Crystal  System  Method  Remark  Result
a-InGaZnO<sub>4</sub> cooled at a rate of 270 × 10¹² K/s  Ga atom (bonded to 5 O; 3.68 Å from the defect) at interstitial H (charge +1; as a hydroxyl; nearest metals Zn at 2.3 Å, In at 2.6 Å, Ga at 2.6 Å, Zn at 2.7 Å and In at 3.0 Å)  LAK on r2SCAN geometries  such values missed their lab check; a learned potential made the glass  NQCC C_Q for Ga-71 -9.6 MHz
amorphous Ga<sub>2</sub>O<sub>3</sub>  Ga atom (bonded to 4 O; 2.88 Å from the defect) at interstitial H (charge -1; as H on metal; nearest metals Ga at 1.6 Å, Ga at 2.4 Å, Ga at 2.6 Å, Ga at 2.9 Å and Ga at 2.9 Å)  r²SCAN  such values missed their lab check; a learned potential made the glass; the structure isn't a minimum in HSE06; usually not the lowest form at this charge  NQCC C_Q for Ga-71 -21.5 MHz; asymmetry parameter of the nuclear quadrupole interaction 0.79